Relaxed structures from a DFT study of In on Ga's site at the Ga core of the 30° Shockley partial in GaP (F-43m)

They can include metastable forms and reference structures, such as a clean host or a free molecule. Learned potentials proposed many of the starting structures, and made any amorphous part.

The defect in the dipole's cell (Ga287InP288), relaxed in r2SCAN:
576
Lattice="20.6184 -18.908 0.9328 19.5518 18.908 -0.8187 0 0 15.4207" pbc="T T T"
P 12.017 9.044 -0.347
Ga 27.621 9.831 -0.274
P 16.536 5.893 -0.176
Ga 25.441 6.671 -0.195
P 18.742 9.032 -0.156
P 25.412 9.029 -0.199
Ga 14.263 9.821 -0.224
P 14.289 12.187 -0.2
P 21.071 2.741 -0.067
Ga 16.6 3.538 -0.112
Ga 23.288 3.528 -0.092
P 23.224 5.887 -0.144
Ga 18.767 6.673 -0.144
Ga 20.969 9.814 -0.15
P 20.971 12.174 -0.116
Ga 16.532 12.97 -0.125
Ga 23.192 12.958 -0.143
P 23.216 15.318 -0.07
Ga 21.18 0.383 0.043
P 16.596 15.333 -0.04
Ga 18.838 16.132 -0.016
P 12.473 -0.441 0.141
Ga 14.628 0.397 0.052
Ga 25.817 -2.747 0.224
P 30.282 -3.499 0.348
Ga 12.494 -2.808 0.278
Ga 10.316 -6.058 0.452
Ga 30.379 -5.869 0.467
P 10.347 -3.743 0.458
P 8.07 -6.736 0.573
Ga 5.866 -2.789 0.69
In 32.663 -2.696 0.822
P 5.91 -0.412 0.825
Ga 3.761 0.424 0.931
P 39.647 -0.407 1.063
Ga 37.443 0.397 1.124
P 4.061 2.773 1.157
Ga 6.33 3.543 1.22
P 32.886 -0.221 1.259
P 6.385 5.904 1.319
Ga 33.167 3.609 1.448
P 33.202 5.959 1.481
Ga 8.64 6.662 1.499
P 9.216 -0.601 1.617
P 10.987 2.697 1.625
P 30.945 2.921 1.62
Ga 28.759 6.732 1.613
P 28.743 9.078 1.633
Ga 10.896 9.861 1.555
Ga 13.215 3.53 1.732
P 13.163 5.892 1.657
P 26.56 5.902 1.724
Ga 15.404 6.675 1.737
P 15.389 9.035 1.716
Ga 24.302 9.811 1.737
P 17.725 2.745 1.839
P 24.407 2.746 1.839
Ga 19.95 3.529 1.849
Ga 26.617 3.539 1.777
P 19.886 5.887 1.792
Ga 22.11 6.669 1.783
P 22.081 9.028 1.773
Ga 17.625 9.819 1.769
P 17.64 12.181 1.804
P 24.297 12.169 1.767
Ga 19.871 12.969 1.823
P 28.895 -0.387 1.88
Ga 24.534 0.387 1.935
P 19.924 15.331 1.904
Ga 22.149 16.13 1.885
P 15.65 -0.4 2.033
P 22.322 -0.404 1.971
Ga 11.307 0.374 1.995
Ga 17.862 0.391 1.99
P 18.011 -16.14 2.124
Ga 20.234 -15.344 2.092
P 20.23 -3.544 2.106
Ga 15.777 -2.758 2.132
Ga 22.453 -2.761 2.107
P 20.297 -12.983 2.166
Ga 15.865 -12.177 2.225
Ga 22.527 -12.198 2.176
P 15.868 -9.822 2.247
P 22.548 -9.836 2.203
Ga 24.783 -9.055 2.245
Ga 18.089 -9.042 2.204
P 18.066 -6.684 2.187
P 24.773 -6.692 2.218
Ga 20.289 -5.902 2.171
P 13.573 -3.56 2.223
P 26.946 -3.538 2.202
Ga 29.17 -2.711 2.239
Ga 13.612 -5.92 2.264
Ga 27.009 -5.9 2.287
Ga 9.192 -2.889 2.309
Ga 30.929 0.671 2.257
P 29.28 -9.866 2.389
Ga 11.419 -9.073 2.373
P 11.405 -6.723 2.401
P 31.534 -6.664 2.435
Ga 6.958 -5.96 2.513
P 6.977 -3.608 2.564
Ga 7.217 0.392 2.632
Ga 33.799 -5.934 2.666
P 33.909 -3.587 2.836
Ga 36.141 -2.778 2.853
P 2.737 -0.408 2.864
Ga 0.539 0.403 2.921
P 36.345 -0.414 3.038
P 7.501 2.71 3.135
Ga 34.164 0.399 3.155
P 34.257 2.781 3.342
Ga 32.097 6.727 3.429
Ga 9.78 3.445 3.478
P 9.775 5.835 3.458
P 29.856 6.034 3.547
P 12.017 9.042 3.51
Ga 29.881 3.714 3.562
Ga 12.014 6.663 3.559
Ga 14.265 9.813 3.639
Ga 27.633 9.836 3.579
P 14.351 2.741 3.701
P 27.728 2.759 3.699
Ga 16.59 3.527 3.747
P 16.53 5.886 3.68
P 23.231 5.89 3.708
Ga 18.764 6.67 3.712
Ga 25.448 6.681 3.657
P 18.744 9.031 3.698
P 25.418 9.039 3.654
Ga 20.972 9.817 3.705
P 14.29 12.175 3.671
P 20.984 12.179 3.738
Ga 16.529 12.966 3.737
Ga 23.208 12.969 3.711
Ga 27.803 0.375 3.823
P 21.076 2.743 3.785
Ga 23.291 3.53 3.761
P 16.604 15.328 3.842
P 23.262 15.334 3.782
P 19.004 -0.403 3.909
P 25.605 -0.404 3.902
Ga 14.475 0.392 3.93
Ga 21.21 0.387 3.889
Ga 18.834 16.13 3.853
P 21.335 -16.137 4.014
Ga 23.573 -15.34 4.024
Ga 19.113 -2.759 4.025
P 12.232 -0.417 4.039
Ga 16.912 -15.337 4.072
P 16.966 -12.974 4.136
P 23.642 -12.979 4.106
Ga 19.187 -12.191 4.102
P 19.2 -9.83 4.129
Ga 21.427 -9.048 4.127
P 21.409 -6.688 4.108
Ga 16.953 -5.905 4.117
Ga 23.64 -5.908 4.131
P 16.9 -3.548 4.056
P 23.577 -3.55 4.061
Ga 12.441 -2.771 4.137
Ga 25.802 -2.755 4.095
Ga 25.885 -12.199 4.169
P 25.917 -9.832 4.186
Ga 14.759 -9.048 4.186
P 14.738 -6.694 4.176
P 28.173 -6.666 4.238
P 30.447 -3.442 4.225
P 12.546 -9.839 4.27
Ga 28.161 -9.045 4.29
Ga 10.261 -5.9 4.316
Ga 30.415 -5.83 4.327
P 10.223 -3.509 4.328
P 8.062 -6.718 4.427
Ga 5.939 -2.789 4.538
P 6.19 -0.422 4.634
Ga 32.742 -2.731 4.698
Ga 31.007 0.637 4.733
Ga 3.944 0.398 4.753
P 39.588 -0.408 4.938
Ga 37.388 0.401 5.008
P 4.092 2.761 5.002
P 33.059 -0.404 5.08
Ga 6.348 3.533 5.06
P 6.396 5.899 5.162
Ga 33.186 3.623 5.289
P 33.208 5.968 5.34
Ga 8.645 6.664 5.346
P 30.989 2.882 5.434
Ga 10.897 9.862 5.409
P 10.944 2.673 5.504
P 13.152 5.874 5.516
Ga 28.752 6.744 5.497
P 28.74 9.087 5.499
Ga 13.195 3.506 5.596
Ga 26.606 3.544 5.614
P 19.888 5.886 5.645
P 26.555 5.906 5.58
Ga 15.397 6.66 5.594
Ga 22.112 6.668 5.635
P 15.389 9.022 5.573
P 22.081 9.026 5.628
Ga 17.625 9.811 5.624
Ga 24.301 9.806 5.593
P 24.292 12.162 5.627
P 29.064 -0.339 5.727
P 17.731 2.744 5.69
P 24.399 2.747 5.696
Ga 19.953 3.528 5.701
P 17.646 12.173 5.658
Ga 19.876 12.966 5.674
Ga 22.162 16.135 5.728
P 15.671 -0.405 5.829
P 22.3 -0.406 5.842
Ga 17.876 0.39 5.81
Ga 24.503 0.388 5.815
P 19.94 15.328 5.755
P 18.002 -16.138 5.985
Ga 20.227 -15.34 5.951
P 20.294 -12.979 6.023
Ga 22.524 -12.189 6.033
P 18.064 -6.684 6.048
Ga 20.287 -5.903 6.03
P 13.575 -3.566 6.044
P 20.225 -3.545 5.968
P 26.995 -3.517 6.045
Ga 15.778 -2.762 5.971
Ga 22.447 -2.762 5.969
Ga 11.176 0.365 6.045
Ga 15.87 -12.175 6.08
P 15.869 -9.82 6.107
P 22.551 -9.828 6.057
Ga 18.089 -9.042 6.062
Ga 24.788 -9.045 6.101
P 24.785 -6.681 6.072
Ga 13.616 -5.924 6.104
Ga 27.025 -5.884 6.139
Ga 29.236 -2.677 6.076
P 29.283 -9.864 6.242
Ga 11.418 -9.076 6.197
P 11.407 -6.728 6.192
P 31.533 -6.665 6.294
Ga 6.953 -5.971 6.38
Ga 9.16 -2.886 6.377
Ga 33.786 -5.912 6.517
P 6.954 -3.624 6.457
P 33.835 -3.547 6.63
Ga 36.096 -2.765 6.699
P 2.77 -0.401 6.654
Ga 0.566 0.405 6.729
Ga 7.085 0.41 6.686
P 36.272 -0.4 6.929
P 7.463 2.739 7.012
P 9.158 -0.595 7.064
Ga 34.059 0.423 7.055
P 34.238 2.788 7.199
Ga 9.757 3.466 7.346
P 9.768 5.848 7.315
Ga 32.088 6.732 7.285
Ga 29.893 3.597 7.39
P 29.872 5.956 7.39
Ga 12.012 6.666 7.415
P 12.018 9.044 7.363
Ga 27.62 9.832 7.439
P 27.709 2.774 7.543
P 16.539 5.888 7.534
Ga 25.44 6.672 7.515
P 25.411 9.03 7.512
Ga 14.264 9.819 7.485
P 14.291 12.184 7.51
Ga 27.878 0.421 7.619
P 14.374 2.74 7.554
P 21.07 2.741 7.643
Ga 16.601 3.534 7.599
Ga 23.287 3.529 7.619
P 23.223 5.888 7.566
Ga 18.769 6.671 7.567
P 18.745 9.029 7.554
Ga 20.972 9.812 7.56
P 20.975 12.172 7.594
Ga 16.533 12.968 7.585
Ga 23.195 12.958 7.568
P 23.222 15.318 7.641
P 25.665 -0.393 7.728
P 16.601 15.33 7.671
Ga 18.842 16.133 7.695
P 18.964 -0.4 7.772
Ga 14.628 0.396 7.762
Ga 21.178 0.384 7.753
P 21.344 -16.138 7.86
Ga 16.905 -15.343 7.932
Ga 23.582 -15.342 7.867
P 16.881 -3.543 7.913
P 23.595 -3.543 7.909
Ga 19.096 -2.757 7.88
Ga 25.827 -2.746 7.934
P 12.473 -0.442 7.851
P 16.963 -12.979 7.994
P 23.646 -12.981 7.953
Ga 19.185 -12.193 7.959
Ga 25.89 -12.208 8.017
P 19.202 -9.832 7.984
P 25.918 -9.839 8.038
Ga 14.747 -9.046 8.043
Ga 21.43 -9.047 7.983
P 14.722 -6.688 8.034
P 21.415 -6.687 7.962
Ga 16.941 -5.903 7.973
Ga 23.647 -5.903 7.984
Ga 12.494 -2.808 7.988
P 12.525 -9.82 8.127
Ga 28.161 -9.049 8.144
P 28.169 -6.67 8.094
P 30.427 -3.448 8.089
Ga 10.316 -6.058 8.163
Ga 30.41 -5.835 8.185
P 10.347 -3.743 8.168
P 8.07 -6.735 8.284
Ga 5.871 -2.789 8.4
Ga 32.696 -2.702 8.535
P 5.911 -0.411 8.535
Ga 3.763 0.425 8.642
P 39.646 -0.406 8.774
Ga 37.441 0.396 8.833
P 32.872 -0.356 8.946
P 4.062 2.774 8.867
Ga 6.331 3.544 8.93
P 6.386 5.905 9.029
Ga 33.165 3.604 9.157
P 33.2 5.954 9.191
Ga 8.64 6.662 9.209
P 9.217 -0.602 9.327
P 10.987 2.697 9.334
P 30.953 2.887 9.325
Ga 28.758 6.731 9.325
P 28.743 9.077 9.345
Ga 10.896 9.858 9.265
Ga 13.215 3.529 9.441
P 13.164 5.89 9.366
P 26.559 5.902 9.435
Ga 15.405 6.669 9.445
P 15.393 9.028 9.42
Ga 24.302 9.811 9.448
P 24.405 2.747 9.549
Ga 26.614 3.54 9.487
P 19.886 5.886 9.503
Ga 22.11 6.669 9.495
P 22.082 9.028 9.485
Ga 17.627 9.816 9.478
P 17.644 12.178 9.512
P 24.297 12.168 9.478
Ga 19.874 12.967 9.531
P 28.887 -0.39 9.591
Ga 24.532 0.388 9.644
P 17.725 2.744 9.551
Ga 19.949 3.529 9.56
P 19.932 15.328 9.61
Ga 22.155 16.13 9.594
P 15.65 -0.4 9.743
P 22.32 -0.404 9.68
Ga 11.307 0.374 9.705
Ga 17.861 0.39 9.701
P 18.013 -16.142 9.835
Ga 20.235 -15.344 9.802
P 20.227 -3.545 9.814
Ga 15.776 -2.758 9.843
Ga 22.45 -2.761 9.813
P 20.297 -12.983 9.876
Ga 15.863 -12.182 9.935
Ga 22.528 -12.197 9.886
P 22.55 -9.835 9.912
Ga 18.087 -9.044 9.914
P 18.065 -6.686 9.897
P 24.777 -6.691 9.927
Ga 20.288 -5.903 9.88
P 13.572 -3.56 9.933
P 26.97 -3.537 9.902
Ga 29.203 -2.71 9.939
P 15.867 -9.825 9.957
Ga 24.785 -9.053 9.954
Ga 13.612 -5.92 9.975
Ga 27.013 -5.898 9.994
Ga 9.193 -2.889 10.02
Ga 30.941 0.627 9.953
P 29.281 -9.865 10.099
Ga 11.417 -9.071 10.084
P 11.404 -6.722 10.111
P 31.535 -6.669 10.147
Ga 6.958 -5.959 10.225
P 6.978 -3.607 10.275
Ga 7.218 0.391 10.342
Ga 33.789 -5.916 10.357
P 33.846 -3.553 10.427
Ga 36.111 -2.778 10.536
P 2.737 -0.408 10.573
Ga 0.539 0.403 10.63
P 36.339 -0.418 10.744
Ga 34.144 0.361 10.847
P 7.501 2.71 10.845
P 34.249 2.754 11.041
Ga 32.095 6.725 11.137
Ga 9.78 3.445 11.187
P 9.775 5.833 11.168
P 12.017 9.038 11.218
Ga 29.887 3.694 11.264
P 29.858 6.019 11.253
Ga 12.014 6.661 11.269
Ga 14.265 9.81 11.333
Ga 27.632 9.836 11.289
P 14.351 2.742 11.412
P 27.726 2.758 11.407
P 16.53 5.886 11.391
P 23.23 5.89 11.42
Ga 18.763 6.67 11.423
Ga 25.447 6.681 11.368
P 18.743 9.031 11.409
P 25.418 9.039 11.366
Ga 20.972 9.817 11.416
P 14.291 12.17 11.352
P 20.983 12.179 11.449
Ga 16.528 12.966 11.441
Ga 23.207 12.969 11.422
Ga 27.797 0.375 11.533
P 21.075 2.743 11.496
Ga 16.59 3.527 11.458
Ga 23.29 3.53 11.471
P 16.6 15.328 11.522
P 23.262 15.334 11.493
Ga 18.832 16.129 11.547
P 19.003 -0.403 11.619
P 25.601 -0.406 11.609
Ga 14.475 0.392 11.641
Ga 21.21 0.386 11.6
P 21.336 -16.138 11.723
Ga 23.573 -15.34 11.734
Ga 19.112 -2.76 11.734
P 12.232 -0.417 11.75
Ga 16.904 -15.349 11.779
P 16.961 -12.984 11.846
P 23.642 -12.98 11.816
Ga 19.183 -12.196 11.812
P 19.197 -9.834 11.838
Ga 21.425 -9.051 11.836
P 21.407 -6.691 11.816
Ga 16.952 -5.906 11.826
Ga 23.637 -5.911 11.838
P 23.573 -3.552 11.762
P 16.899 -3.548 11.766
Ga 12.441 -2.771 11.849
Ga 25.797 -2.758 11.787
Ga 25.884 -12.2 11.879
P 25.915 -9.834 11.896
Ga 14.758 -9.05 11.896
P 14.737 -6.695 11.886
P 28.17 -6.669 11.948
P 30.437 -3.446 11.938
P 12.545 -9.841 11.979
Ga 28.16 -9.047 12
Ga 10.261 -5.9 12.027
Ga 30.413 -5.835 12.036
P 10.223 -3.509 12.039
P 8.062 -6.718 12.139
Ga 5.939 -2.789 12.25
Ga 32.737 -2.737 12.348
P 6.19 -0.422 12.345
Ga 31.008 0.619 12.436
Ga 3.943 0.397 12.463
P 39.585 -0.409 12.644
Ga 37.384 0.398 12.716
P 4.091 2.759 12.713
P 33.058 -0.417 12.797
Ga 6.348 3.531 12.77
P 6.395 5.897 12.872
Ga 33.183 3.617 12.986
P 33.206 5.963 13.044
P 30.989 2.867 13.142
Ga 8.644 6.66 13.056
Ga 10.895 9.857 13.118
P 10.944 2.673 13.215
P 13.151 5.875 13.227
Ga 28.753 6.74 13.202
P 28.741 9.084 13.206
Ga 13.194 3.506 13.307
Ga 26.606 3.543 13.323
P 26.556 5.905 13.29
Ga 15.395 6.665 13.303
Ga 22.111 6.668 13.347
P 15.385 9.029 13.279
P 22.08 9.026 13.339
Ga 17.623 9.814 13.333
Ga 24.3 9.806 13.304
P 24.291 12.163 13.338
P 29.055 -0.345 13.432
P 17.73 2.745 13.402
P 24.399 2.746 13.405
Ga 19.953 3.529 13.412
P 19.888 5.887 13.356
P 17.642 12.176 13.366
Ga 19.873 12.968 13.383
Ga 22.156 16.135 13.437
P 15.672 -0.405 13.54
Ga 17.877 0.39 13.521
Ga 24.503 0.386 13.525
P 19.931 15.33 13.459
P 22.3 -0.407 13.552
P 18.001 -16.141 13.693
Ga 20.226 -15.342 13.66
P 20.292 -12.981 13.732
Ga 22.522 -12.192 13.742
Ga 20.287 -5.904 13.739
P 20.226 -3.546 13.677
P 26.958 -3.528 13.741
Ga 15.779 -2.763 13.682
Ga 22.448 -2.763 13.675
Ga 15.868 -12.177 13.788
P 15.868 -9.822 13.816
P 22.547 -9.831 13.767
Ga 24.784 -9.051 13.811
Ga 18.088 -9.043 13.772
P 18.064 -6.685 13.758
P 24.777 -6.687 13.781
Ga 13.616 -5.924 13.814
Ga 27.014 -5.894 13.845
P 13.576 -3.566 13.755
Ga 29.182 -2.687 13.759
Ga 11.176 0.365 13.755
Ga 11.419 -9.077 13.906
P 11.407 -6.728 13.902
P 29.28 -9.869 13.952
P 31.532 -6.672 14.002
Ga 6.952 -5.971 14.091
Ga 9.159 -2.886 14.088
Ga 33.796 -5.944 14.203
P 6.952 -3.624 14.169
P 33.887 -3.598 14.219
Ga 36.115 -2.77 14.387
P 2.768 -0.401 14.363
Ga 0.563 0.403 14.437
Ga 7.085 0.41 14.396
P 36.272 -0.403 14.639
P 7.463 2.739 14.723
P 9.157 -0.595 14.774
Ga 34.072 0.452 14.756
P 34.245 2.811 14.9
P 9.767 5.848 15.026
Ga 32.089 6.73 14.992
Ga 9.757 3.465 15.057
Ga 29.891 3.6 15.094
P 29.872 5.957 15.096
Ga 12.011 6.667 15.125
Ga 27.878 0.419 15.329
P 14.374 2.742 15.265
P 27.71 2.773 15.253
P 25.664 -0.394 15.438
P 18.965 -0.401 15.482
P 21.341 -16.14 15.569
Ga 16.911 -15.333 15.639
Ga 23.579 -15.345 15.578
P 16.883 -3.543 15.624
P 23.589 -3.545 15.62
Ga 19.099 -2.758 15.591
P 16.965 -12.973 15.704
P 23.642 -12.986 15.663
Ga 19.187 -12.19 15.67
Ga 25.885 -12.216 15.727
P 19.203 -9.83 15.695
P 25.908 -9.849 15.749
Ga 21.429 -9.047 15.693
P 14.723 -6.688 15.744
P 21.414 -6.687 15.672
Ga 16.942 -5.903 15.683
Ga 23.645 -5.905 15.694
P 12.526 -9.821 15.835
Ga 14.748 -9.046 15.752
P 28.146 -6.694 15.803
Ga 28.149 -9.066 15.854
